We ran r²SCAN on SrZnSi (No. 194) and found that its DOS within ~0.4 eV of EF is 0.220 states/eV per atom.